Simulation summary

Q: What does r2SCAN meta-GGA give for an O atom (bonded to 1 In and 2 Ga; 3.37 Å from the defect) at interstitial H (charge -1; as a hydroxyl; nearest metals Zn at 2.2 Å, Ga at 2.2 Å, Ga at 2.6 Å, Zn at 2.8 Å and In at 3.1 Å) in amorphous form of InGaZnO$_{4}$ (remark: not checked against measurements; a learned potential made the glass; metals trap two of the electrons, and in HSE06 such forms are almost never as stable as charge +1; includes a lasting rearrangement of the glass; without the cell's charged background, about 0.2 eV higher per unit of positive charge; with the core hole its sign may differ)?
A: The initial-state O 1s core-level binding energy shift relative to the O average in the defect-free film is -0.18 eV and the initial-state ΔBE(O 1s) vs. the same atom without the defect is -0.21 eV.